Computed values

## Mg₃RhGa₂ (No. 71), -1% uniaxial deformation along [100]
r2SCAN results
D(E) averaged from about 0.2 eV below to about 0.2 eV above E_F: 0.438 states/eV per atom

## SnSi₇C₈ (No. 216)
r2SCAN results
softest optical mode frequency at q = 0 (negative if unstable): 170.5 1/cm
average lattice thermal conductivity at 300 K: 151.7 W/m-K
direction-averaged lattice contribution to the thermal conductivity at 300 K with every element isotopically pure: 188.9 W/m-K

## SrPt2Al (R-3m)
r2SCAN results
a-axis lattice constant: 4.327 Å
unit cell dimension c: 16.24 Å
density: 9.550 g cm⁻³
average nearest-neighbor distance: 2.740 Å

## Pd₃NiSi₂ (No. 115)
r2SCAN+rVV10 results
formation energy from the elements: -0.53 eV atom⁻¹

## K2YBiSe3S (Pm)
PET-OMat-S (machine-learned potential) results
bulk elastic modulus: 35 GPa

## B₄P₃Sb (No. 156), +1% uniaxial deformation along [11̄00]
r2SCAN results
remark: doubtful: the gap is so narrow that the bands may be crossed or inverted
calculated band gap: 0.07 eV

## Sn2STe3 (Cm)
HSE06+D3(BJ) results
remark: doubtful: the gap is so narrow that the bands may be crossed or inverted
calculated band gap: 0.14 eV

## BaAgZn₂ (No. 160)
HSE06 results
remark: without LO-TO splitting
highest-frequency Γ mode without LO–TO splitting: 163 1/cm

## Hg₄Se₃S (No. 38), -4.5% uniaxial deformation along [010]
N12 results
energy relative to the unstrained structure: 6.858 meV per atom
applied uniaxial stress (σ > 0 for tension): -1.463 GPa

## SrPt₃Ga₄ (No. 123)
HSE06 results
remark: without LO-TO splitting
highest-frequency Γ mode without LO–TO splitting: 198 1/cm

## Cr3Si-type Mo₃Sn, ε_biax = -1% in the (001) plane
r2SCAN results
volume per atom: 16.3 A^3/atom

## Nb₂Pd (No. 69), under biaxial strain of +1% in the (100) plane, other dimensions fixed
HSE12s results
remark: doubtful: differences from other cells or methods may come from unequal k-meshes, smearings or other settings; without LO-TO splitting
highest-frequency Γ mode without LO–TO splitting: 227 1/cm

## Al₄Te₃SeAt₄ (No. 1)
PBEsol results
calculated band gap: 1.17 eV

## LiNbO2 (P63/mmc), +1% biaxial strain in the (10-10) plane
PBEsol results
static dielectric constant ε_0: 15.6

## Mo₄S₂Se₅Te (No. 156), cell parameters taken from Ti₄S₂Se₅Te
r2SCAN+rVV10 results
softest optical mode frequency at q = 0 (negative if unstable): 19.23 1/cm

## BaSrMgB₂S₆ (No. 8), ε_biax = -1% in the (100) plane
BLYP+D3(BJ) results
calculated minimum direct band gap: 1.711 eV